r2SCAN run on Rh2InSi [Pmmn] finished: formation enthalpy = -0.7 eV/atom
r2SCAN+rVV10 run on LiNbOCl4 [C2] finished: formation enthalpy = -2.0 eV/atom
r2SCAN+rVV10 run on IrCuAs4 [P2/m] finished: formation enthalpy = -0.2 eV/atom
r2SCANh run on rutile MnO2 finished: formation enthalpy = -1.9 eV/atom [measured: formation enthalpy -520.03 kJ/mol (pyrolusite, 298 K)]
r2SCAN run on PaIrSi3 [I4mm] finished: formation enthalpy = -0.7 eV/atom
r2SCAN run on NiIr2Zn [P4/mmm] finished: formation enthalpy = 0.0 eV/atom
r2SCAN run on MgAlH5 [C2221] finished: formation enthalpy = -0.1 eV/atom
r2SCAN run on HeV10Si4 [I422], nonmagnetic calculation finished: formation enthalpy = -0.1 eV/atom
r2SCAN run on LaPt [Cmcm] finished: formation enthalpy = -1.3 eV/atom [measured: formation enthalpy -199 kJ/mol (298 K, high temperature calorimetry)]
r2SCAN run on Cs2S2 [Immm] finished: formation enthalpy = -1.1 eV/atom
r2SCAN+rVV10 run on PbCrO4 [I41/a] finished: formation enthalpy = -1.8 eV/atom [measured: PbCrO4 (P21/c): formation enthalpy -930.9 kJ/mol (298.15 K)]
r2SCAN+rVV10 run on RbAg2AsS4 [I222] finished: formation enthalpy = -0.5 eV/atom
HSE06+D3 run on Tl2AlSe2Br [Cmme] finished: formation enthalpy = -0.8 eV/atom
r2SCAN run on scheelite-type CaZnF4 finished: formation enthalpy = -3.4 eV/atom
r2SCAN run on ScZr2W6 [P-3m1] finished: formation enthalpy = -0.1 eV/atom
r2SCAN+rVV10 run on GdBrCl2 [P21/m] finished: formation enthalpy = -2.5 eV/atom